Computed values

## amorphous Ga-Zn oxide (Ga:Zn = 1:2), Zn atom (bonded to 3 O at 1.84 to 1.99 Å), defect-free, quenched sample 6
r²SCAN with semicore states results
remark: such values missed their lab check; a learned potential made the glass
C_Q(⁶⁷Zn): 46.1 MHz

## amorphous In-Ga-Zn oxide (In:Ga:Zn = 5:1:3), Zn atom (bonded to 4 O; 2.63 Å from the defect) at interstitial H (charge -1; as H on metal; nearest metals In at 2.0 Å, In at 2.0 Å, Zn at 2.6 Å, Zn at 3.0 Å and Ga at 3.2 Å)
r2SCAN meta-GGA results
remark: such values missed their lab check; a learned potential made the glass; usually not the lowest form at this charge
C_Q(⁶⁷Zn): 14.5 MHz
electric field gradient asymmetry parameter: 0.50

## amorphous Ga-Zn oxide (Ga:Zn = 2:1), Zn atom (bonded to 4 O at 1.93 to 2.11 Å), defect-free, quenched sample 8
r²SCAN with semicore states results
remark: such values missed their lab check; a learned potential made the glass
C_Q(⁶⁷Zn): 20.3 MHz

## amorphous GaZnO_x (Ga/Zn = 1/5), Zn atom (bonded to 4 O; 3.48 Å from the defect) at interstitial H (charge +1; as a hydroxyl; nearest metals Zn at 2.5 Å, Zn at 2.5 Å, Ga at 2.7 Å, Zn at 2.9 Å and Zn at 3.3 Å)
HSE06 on r²SCAN geometries results
remark: such values missed their lab check; a learned potential made the glass; the sign means little, as η is near 1
C_Q(⁶⁷Zn): -22.4 MHz

## low-density a-InGaZnO4 (ρ = 5.53 g/cm³), Zn atom (bonded to 5 O; 2.93 Å from the defect) at interstitial H (charge +1; as a hydroxyl; nearest metals Zn at 2.4 Å, Ga at 2.7 Å, Zn at 2.8 Å, Ga at 2.8 Å and Zn at 2.9 Å)
r2SCAN meta-GGA results
remark: such values missed their lab check; a learned potential made the glass
C_Q(⁶⁷Zn): -20.2 MHz
electric field gradient asymmetry parameter: 0.65

## amorphous In-Ga-Zn oxide (In:Ga:Zn = 1:1:2), Zn atom (bonded to 4 O; 2.92 Å from the defect) at interstitial H (charge -1; as a hydroxyl; nearest metals Zn at 2.4 Å, Zn at 2.5 Å, Zn at 2.5 Å, Ga at 2.5 Å and Zn at 2.9 Å)
HSE06 on r²SCAN geometries results
remark: such values missed their lab check; a learned potential made the glass; it may ionize in a larger cell; metals trap two of the electrons, and in HSE06 such forms are almost never as stable as charge +1
C_Q(⁶⁷Zn): -8.6 MHz

## amorphous InZnO_x (In/Zn = 2/1), Zn atom (bonded to 4 O at 1.89 to 2.03 Å), melt-quench model no. 7, without defects
r²SCAN with semicore states results
remark: such values missed their lab check; a learned potential made the glass
C_Q(⁶⁷Zn): -17.9 MHz

## amorphous In-Zn oxide (In:Zn = 1:2), Zn atom (bonded to 4 O; to 3 O without the defect; 3.75 Å from the defect) at interstitial H (charge -1; as H on metal; nearest metals Zn at 1.6 Å, Zn at 1.7 Å, In at 2.8 Å, Zn at 2.8 Å and Zn at 3.3 Å)
LAK on r²SCAN geometries results
remark: such values missed their lab check; a learned potential made the glass; usually not the lowest form at this charge
C_Q(⁶⁷Zn): -21.8 MHz

## amorphous In-Ga-Zn oxide (In:Ga:Zn = 1:3:6), Zn atom (bonded to 3 O; 2.49 Å from the defect) at interstitial H (charge -1; as a hydroxyl; nearest metals Zn at 2.3 Å, Zn at 2.5 Å, Ga at 2.6 Å, Ga at 2.6 Å and Zn at 2.7 Å)
LAK on r²SCAN geometries results
remark: such values missed their lab check; a learned potential made the glass; it may ionize in a larger cell; metals trap two of the electrons, and in HSE06 such forms are almost never as stable as charge +1
C_Q(⁶⁷Zn): -30.6 MHz

## amorphous InZnO_x (In/Zn = 1/3), Zn atom (bonded to 4 O; 2.52 Å from the defect) at an O vacancy (charge +2; the missing O was bonded to 1 In and 3 Zn; nearest metals Zn at 2.4 Å, In at 2.4 Å, Zn at 2.5 Å, Zn at 2.7 Å and Zn at 2.9 Å)
LAK on r²SCAN geometries results
remark: such values missed their lab check; a learned potential made the glass
C_Q(⁶⁷Zn): 26.7 MHz

## amorphous Ga-Zn oxide (Ga:Zn = 5:1), Zn atom (bonded to 4 O at 1.97 to 2.04 Å), defect-free, quenched sample 6
r²SCAN with semicore states results
remark: such values missed their lab check; a learned potential made the glass
C_Q(⁶⁷Zn): 16.6 MHz

## amorphous InZnO_x (In/Zn = 1/5), Zn atom (bonded to 4 O; 3.93 Å from the defect) at an O vacancy holding one H (charge -1; as H on metal; the missing O was bonded to 4 Zn; nearest metals Zn at 1.7 Å, Zn at 1.8 Å, Zn at 1.9 Å, Zn at 2.1 Å and Zn at 3.2 Å)
LAK on r²SCAN geometries results
remark: such values missed their lab check; a learned potential made the glass; it may ionize in a larger cell; metals trap two of the electrons, and in HSE06 such forms are almost never as stable as charge +1
C_Q(⁶⁷Zn): 12.8 MHz

## amorphous InGaZnO_x (In/Ga/Zn molar ratio 5/1/6), Zn atom (bonded to 4 O; 2.24 Å from the defect) at an O vacancy (charge +2; the missing O was bonded to 1 In, 1 Ga and 2 Zn; nearest metals Zn at 1.9 Å, Zn at 2.2 Å, Ga at 2.4 Å, In at 2.6 Å and Zn at 3.1 Å)
LAK on r²SCAN geometries results
remark: such values missed their lab check; a learned potential made the glass
C_Q(⁶⁷Zn): 45.3 MHz

## amorphous InZnO_x (In/Zn = 1/1), Zn atom (bonded to 4 O at 1.99 to 2.05 Å), melt-quench model no. 7, without defects
LAK on r²SCAN geometries results
remark: such values missed their lab check; a learned potential made the glass
C_Q(⁶⁷Zn): -15.8 MHz

## amorphous GaZnO_x (Ga/Zn = 1/1), Zn atom (bonded to 3 O and 1 H; to 4 O without the defect; 2.10 Å from the defect) at an O vacancy holding one H (charge +1; as H on metal; the missing O was bonded to 1 Ga and 3 Zn; nearest metals Ga at 1.9 Å, Zn at 2.1 Å, Zn at 2.7 Å, Ga at 2.8 Å and Zn at 3.1 Å)
HSE06 on r²SCAN geometries results
remark: such values missed their lab check; a learned potential made the glass
C_Q(⁶⁷Zn): 49.6 MHz

## amorphous In-Ga-Zn oxide (In:Ga:Zn = 3:1:1), Zn atom (bonded to 4 O at 1.95 to 2.07 Å), defect-free, quenched sample 5
r²SCAN with semicore states results
remark: such values missed their lab check; a learned potential made the glass; the sign means little, as η is near 1
C_Q(⁶⁷Zn): -19.1 MHz

## amorphous InGaZnO_x (In/Ga/Zn molar ratio 10/1/1), Zn atom (bonded to 4 O at 1.89 to 1.99 Å), melt-quench model no. 7, without defects
LAK on r²SCAN geometries results
remark: such values missed their lab check; a learned potential made the glass
C_Q(⁶⁷Zn): 30.8 MHz

## amorphous In-Ga-Zn oxide (In:Ga:Zn = 2:1:1), Zn atom (bonded to 5 O; 2.20 Å from the defect) at an O vacancy (charge 0; the missing O was bonded to 2 In, 1 Ga and 1 Zn; nearest metals Ga at 2.2 Å, Zn at 2.2 Å, In at 2.3 Å, In at 2.6 Å and In at 3.0 Å)
r2SCAN meta-GGA results
remark: such values missed their lab check; a learned potential made the glass; includes a lasting rearrangement of the glass
C_Q(⁶⁷Zn): 25.9 MHz
electric field gradient asymmetry parameter: 0.22

## amorphous InGaZnO_x (In/Ga/Zn molar ratio 1/3/2), Zn atom (bonded to 4 O at 1.93 to 2.03 Å), melt-quench model no. 8, without defects
r²SCAN with semicore states results
remark: such values missed their lab check; a learned potential made the glass
C_Q(⁶⁷Zn): 14.7 MHz

## amorphous In-Ga-Zn oxide (In:Ga:Zn = 3:1:2), Zn atom (bonded to 4 O; 2.64 Å from the defect) at interstitial H (charge -1; as a hydroxyl; nearest metals Zn at 2.6 Å, In at 2.8 Å, Ga at 2.8 Å, In at 2.8 Å and Zn at 2.9 Å)
LAK on r²SCAN geometries results
remark: such values missed their lab check; a learned potential made the glass; it may ionize in a larger cell; metals trap two of the electrons, and in HSE06 such forms are almost never as stable as charge +1
C_Q(⁶⁷Zn): -27.9 MHz

## amorphous In-Ga-Zn oxide (In:Ga:Zn = 2:1:3), Zn atom (bonded to 4 O at 1.89 to 2.09 Å), defect-free, quenched sample 7
LAK on r²SCAN geometries results
remark: such values missed their lab check; a learned potential made the glass; the sign means little, as η is near 1
C_Q(⁶⁷Zn): 22.1 MHz

## amorphous InGaZnO_x (In/Ga/Zn molar ratio 3/2/1), Zn atom (bonded to 4 O; 2.53 Å from the defect) at interstitial H (charge +1; as a hydroxyl; nearest metals Ga at 2.3 Å, Zn at 2.5 Å, Ga at 2.7 Å, In at 2.7 Å and Ga at 3.0 Å)
LAK on r²SCAN geometries results
remark: such values missed their lab check; a learned potential made the glass
C_Q(⁶⁷Zn): 25.7 MHz

## amorphous In-Zn oxide (In:Zn = 5:1), Zn atom (bonded to 4 O; 3.43 Å from the defect) at interstitial H (charge -1; as a hydroxyl; nearest metals Zn at 2.5 Å, In at 2.7 Å, In at 2.9 Å, In at 2.9 Å and In at 3.1 Å)
HSE06 on r²SCAN geometries results
remark: such values missed their lab check; a learned potential made the glass; it may ionize in a larger cell; metals trap two of the electrons, and in HSE06 such forms are almost never as stable as charge +1; includes a lasting rearrangement of the glass
C_Q(⁶⁷Zn): -25.5 MHz

## amorphous InGaZnO_x (In/Ga/Zn molar ratio 2/1/2), Zn atom (bonded to 5 O at 1.98 to 2.49 Å), melt-quench model no. 6, without defects
LAK on r²SCAN geometries results
remark: such values missed their lab check; a learned potential made the glass
C_Q(⁶⁷Zn): 26.3 MHz